Within r2SCAN+rVV10, the reaction HfCp(NMe2)3 → C11H22HfN3* + H* (by C-H scission; HfCp(NMe2)3 = (cyclopentadienyl)tris(dimethylamido)hafnium) at a full inhibitor layer of diethyl sulfide (bound by Et2S → C4H9S* + ½ H2; 2.7 per nm²), less one molecule per cell, on clean Cu(111) (1.48 nm² of surface per supercell) (remark: an unconfirmed saddle) is found to have a Bader charge of the reacting Cu atom at the transition state of 0.06 e, a Bader charge of the reacting C atom at the transition state of 0.58 e and a Bader charge of the reacting H atom at the transition state of -0.27 e.